{"compound": "L12 Fe₃Pt(311) surface", "space_group": "Pm3̄m, cubic", "system": "6.6 Å slab", "method": "r2SCAN+rVV10", "remark": "doubtful: it includes the strain energy of another functional's geometry", "surface energy [J m-2]": 2.6}
{"compound": "RhCu₅(110) surface", "space_group": "P4/mmm, tetragonal", "system": "11.0 Å slab", "method": "GGA-PBEsol", "surface energy [J m-2]": 2.0}
{"compound": "ordered Hf₀.₅Ti₀.₅Ag(110) surface", "space_group": "P4mm, tetragonal", "system": "9.4 Å slab", "method": "PET-OMAD-S (machine-learned potential)", "surface energy [J m-2]": 1.7}
{"compound": "La₃FeC₃(001) surface", "space_group": "Cmcm, orthorhombic", "system": "13.6 Å slab", "method": "GGA-PBEsol", "surface energy [J m-2]": 1.0}
{"compound": "ordered Ba₀.₈Ca₀.₂Te(112̄0) surface", "space_group": "R3̄m, rhombohedral", "system": "9.6 Å slab", "method": "r2SCAN+SOC", "remark": "doubtful: it includes the strain energy of another functional's geometry", "surface energy [J m-2]": 0.5}
{"compound": "PdZnF₆(112̄0) surface", "space_group": "R3̄, rhombohedral", "system": "10.0 Å slab", "method": "GGA-PBEsol", "surface energy [J m-2]": 0.7}
{"compound": "Mg6Y2Zr", "space_group": "P6/mmm", "system": "(11-20) surface, 8.9 Å film", "method": "r2SCAN+rVV10", "remark": "doubtful: it includes the strain energy of another functional's geometry", "surface energy [J m-2]": 1.1}
{"compound": "Cr₄Ni(010) surface", "space_group": "Fmmm, orthorhombic", "system": "7.7 Å slab", "method": "optB86b-vdW", "remark": "doubtful: it includes the strain energy of another functional's geometry", "surface energy [J m-2]": 3.3}
{"compound": "Ru₇Co(112̄0) surface", "space_group": "P6̄m2, hexagonal", "system": "4.0 Å slab", "method": "GGA-PBEsol", "surface energy [J m-2]": 3.5}
{"compound": "AgCuAu₂Sn₂(100) surface", "space_group": "Immm, orthorhombic", "system": "4.0 Å slab", "method": "r²SCAN", "surface energy [J m-2]": 0.7}
{"compound": "V₇W₂Mo₂(100) surface", "space_group": "C2/m, monoclinic", "system": "5.4 Å slab", "method": "GGA-PBEsol", "surface energy [J m-2]": 3.5}
{"compound": "SrSbS₂I(010) surface", "space_group": "P2₁/m, monoclinic", "system": "10.5 Å slab", "method": "r²SCAN", "remark": "doubtful: it includes the strain energy of another functional's geometry", "surface energy [J m-2]": 0.2}
{"compound": "BaCu₂Al(101̄0) surface", "space_group": "R3̄m, rhombohedral", "system": "12.3 Å slab", "method": "HSE12", "remark": "doubtful: it includes the strain energy of another functional's geometry", "surface energy [J m-2]": 1.0}
{"compound": "Cd₂Hg₂ZnS₅(010) surface", "space_group": "Cm, monoclinic", "system": "8.1 Å slab", "method": "r²SCAN", "surface energy [J m-2]": 0.4}
{"compound": "KHoS₂(112̄0) surface", "space_group": "R3̄m, rhombohedral", "system": "8.0 Å slab", "method": "GGA-PBEsol", "remark": "not the ground state", "surface energy [J m-2]": 0.7}
{"compound": "La₂Zr₃Zn₂(112̄0) surface", "space_group": "R3m, rhombohedral", "system": "10.2 Å slab", "method": "MACE-MPA-0 (machine-learned potential)", "surface energy [J m-2]": 1.0}
{"compound": "ordered AgCl₀.₅Br₀.₅(110) surface", "space_group": "I4̄2d, tetragonal", "system": "6.4 Å slab", "method": "HSEsol", "remark": "doubtful: it includes the strain energy of another functional's geometry", "surface energy [J m-2]": 0.1}
{"compound": "YCuP(112̄0) surface", "space_group": "P6̄m2, hexagonal", "system": "7.8 Å slab", "method": "HSE", "remark": "doubtful: it includes the strain energy of another functional's geometry", "surface energy [J m-2]": 1.5}
{"compound": "Mg8Ag6Sn", "space_group": "R-3", "system": "(11-20) surface, 8.0 Å film", "method": "r²SCAN", "surface energy [J m-2]": 0.8}
{"compound": "KRh2P2", "space_group": "I4/mmm", "system": "(101) surface, 7.4 Å film", "method": "LDA", "remark": "doubtful: it includes the strain energy of another functional's geometry", "surface energy [J m-2]": 1.2}
{"compound": "EuPdGe3", "space_group": "I4mm", "system": "(100) surface, 8.9 Å film", "method": "SevenNet-0 (machine-learned potential)", "surface energy [J m-2]": 0.5}
{"compound": "HfAsP", "space_group": "P4/nmm", "system": "(100) surface, 3.6 Å film", "method": "SevenNet-l3i5 (machine-learned potential)", "surface energy [J m-2]": 1.0}
{"compound": "TaNi₄Ga(010) surface", "space_group": "C2/m, monoclinic", "system": "15.5 Å slab", "method": "r²SCAN", "surface energy [J m-2]": 2.6}
{"compound": "AuZn₅(010) surface", "space_group": "P2₁/m, monoclinic", "system": "4.0 Å slab", "method": "r²SCAN", "surface energy [J m-2]": 1.1}
{"compound": "Cs₂WBr₆(111) surface", "space_group": "Fm3̄m, cubic", "system": "12.2 Å slab", "method": "HSE03", "remark": "doubtful: it includes the strain energy of another functional's geometry", "surface energy [J m-2]": 0.0}
{"compound": "HfPtNiIn(110) surface", "space_group": "F4̄3m, cubic", "system": "6.8 Å slab", "method": "GGA-PBEsol", "surface energy [J m-2]": 1.6}
{"compound": "Ca₂Cu₂PAs(112̄0) surface", "space_group": "P6̄m2, hexagonal", "system": "6.1 Å slab", "method": "N12-SX", "remark": "doubtful: it includes the strain energy of another functional's geometry", "surface energy [J m-2]": 1.2}
{"compound": "YCu4Al2", "space_group": "I4/mmm", "system": "(101) surface, 7.9 Å film", "method": "vdW-DF3-opt2", "remark": "doubtful: it includes the strain energy of another functional's geometry", "surface energy [J m-2]": 1.6}
{"compound": "Ba₅Ca(101̄0) surface", "space_group": "P6̄2m, hexagonal", "system": "19.1 Å slab", "method": "r2SCAN+SOC", "remark": "doubtful: the cells may differ in a second way, such as a distortion that only some of them made, so their differences needn't come from the stated change", "surface energy [J m-2]": 0.4}
{"compound": "Ba2AgO4", "space_group": "I4/mmm", "system": "(001) surface, 12.9 Å film", "method": "SevenNet-l3i5 (machine-learned potential)", "surface energy [J m-2]": 0.3}
{"compound": "NbRu6Al5", "space_group": "Immm", "system": "(001) surface, 6.4 Å film", "method": "HSE", "remark": "doubtful: it includes the strain energy of another functional's geometry", "surface energy [J m-2]": 2.5}
{"compound": "Cu₂SiSe₄(101) surface", "space_group": "I4̄2m, tetragonal", "system": "14.2 Å slab", "method": "r²SCAN", "surface energy [J m-2]": 0.3}